| Compound | Space group | Case | Method | Remark | Result |
|---|---|---|---|---|---|
| Ba2ZrTe4 | I4/mmm | -2.4% biaxial strain in the (001) plane | PBE | - | volume 38 Å³ per atom |
| WVO4 | No. 65 | -2.4% uniaxial strain parallel to [100] | MACE-MPA-0 (machine-learned potential) | doubtful: it relaxed to a cell whose proportions differ from the given one's by over 8% | strain-induced change in total energy 7.305 meV atom⁻¹; uniaxial stress (tension positive) -8.460 GPa |